At the r2SCAN+rVV10 level, triclinic Ru1 S1 Sb1 (P1) (spin-paired calculation) shows an enthalpy of formation of -0.21 eV per atom.